Computed values

When the point defect V_{Sn}^{0} in TiMoSn (space group I4/mmm) (calculated in a cell of 30 atoms) is calculated with mBEEF, the N(E) within ~0.4 eV of E_F is 0.804 states/eV per atom.
When Ta substituting for V in YVO4 (space group I41/amd) (1 in 6) is calculated with HSEsol, the theoretical largest energy gap near the Fermi level is 4.507 eV and the theoretical gap between the highest occupied and lowest unoccupied levels is 4.507 eV. In the lab, undoped YVO4 (I41/amd) shows an optical gap of 4.0 eV (absorption edge, approximate).
When the (110) surface of Pb4SSe2Te (space group P4/mmm) (6.2 Å film) is calculated with HISS+SOC, the theoretical minimum direct band gap is 1.308 eV.
When CoPtNi2 (space group P4mm) is calculated with HSE06 hybrid DFT, the theoretical E_gap is 0.00 eV.
We ran SOGGA on a neutral Sb vacancy in Ga2AsSb (space group P21) (32-atom cell, from the pure elements) (remark: doubtful: it includes the strain energy of another functional's geometry) and found that its defect formation enthalpy ΔH_f is 0.92 eV.
We ran DFT (PBEsol) on a thallium triiodide(010) slab (space group Pnma) (film 6.2 angstroms in thickness) and found that its CBM depth below vacuum is 4.35 eV.
When substitutional vanadium on the Ge site in Sc5Ge3 (space group P63/mcm) (1 out of 12) is calculated with DFT-LDA, the N(E) within ~0.4 eV of E_F is 0.854 states/eV per atom, the spin polarisation near the Fermi level is -5.94 %, the total magnetic moment per cell is 2.614 Bohr magnetons and the maximum local spin moment is 1.702 Bohr magnetons.
When ThCuAsO (space group P4/nmm) is calculated with r2SCAN meta-GGA, the cell volume per atom is 16.6 A^3/atom.
We ran r2SCAN meta-GGA on Ga2Al2NP3 (space group Cm) and found that its average electron effective mass is 0.33 m0.
When MgTiAu4 (space group P4/mmm) is calculated with optB86b-vdW (remark: doubtful: it includes the strain energy of another functional's geometry), the formation enthalpy is -0.46 eV/atom.
When a Mg2CdTe3(010) slab (space group Cc) (film 20.5 angstroms in thickness) is calculated with HISS, the theoretical E_gap is 3.13 eV.
We ran r2SCAN meta-GGA on the point defect Si_{Al} in L12 titanium trialuminide (space group Pm-3m) (1 out of 48) and found that its N(E) within ~0.4 eV of E_F is 0.508 states/eV per atom.
We ran DFT (PBEsol) on the (001) surface of Sr4RhPt (space group C2/c) (8.3 Å film) and found that its surface energy per unit area is 0.69 J/m².
We ran r²SCAN+D3(BJ)-ATM+SOC on a LaTi2Rh2(100) slab (space group I4/mmm) (film 4.3 angstroms in thickness) and found that its electron work function is 3.58 eV.
We ran r2SCAN meta-GGA on the point defect F_{N} in TaNbCN (space group P3m1) (doped with 25% fluorine) and found that its unit cell dimension a is 2.999 Å, its c-axis length is 5.828 Å, its average distance from the impurity site to the 6 nearest atoms is 2.340 Å and its ΔV/V (per-atom volumes) is 1.699 %.
When Co3NiAu2Cu2N2 (space group Fmmm) is calculated with r2SCAN meta-GGA, the formation enthalpy is 0.01 eV/atom.
When a Mg3Y3Zn2Al(10-10) slab (space group P-62m) (film 13.1 angstroms in thickness) is calculated with r2SCAN meta-GGA, the surface energy per unit area is 1.32 J/m².
We ran PET-OMAD-S (machine-learned potential) on Al2BNP2 (space group Cm) and found that its cell volume per atom is 13.8 A^3/atom.
When the point defect Ce_{La} in LaIrH6 (space group R-3m) (1 out of 4) is calculated with DSH, the theoretical gap between the highest occupied and lowest unoccupied levels is 3.590 eV.
When Ti substituting for Sc (site 3 of 4) in Sc5In3N8 (space group P2/m) (1 in 10) is calculated with r²SCAN+D3(BJ)-ATM (remark: doubtful: the moment doesn't fit the electron count, so bands are partly filled on this k-mesh), the theoretical largest energy gap near the Fermi level is 1.281 eV and the theoretical gap between the highest occupied and lowest unoccupied levels is 0.000 eV.
We ran r2SCAN meta-GGA on the (11-20) surface of Ba2AuCuAs2 (space group P-6m2) (6.6 Å film) and found that its CBM depth below vacuum is 3.26 eV.
We ran DFT (PBEsol) on the point defect Y_{i}^{0} in Y2ScGa9 (space group P4/mmm) (calculated in a cell of 24 atoms) and found that its N(E) within ~0.4 eV of E_F is 0.409 states/eV per atom.
When a Mg2Pd4Sn3(001) slab (space group C2/m) (film 9.1 angstroms in thickness) is calculated with DFT (PBEsol), the electron work function is 4.68 eV.
We ran HSE12s on Hf3CuGa3 (space group C2/m) and found that its N(E) within ~0.4 eV of E_F is 0.460 states/eV per atom.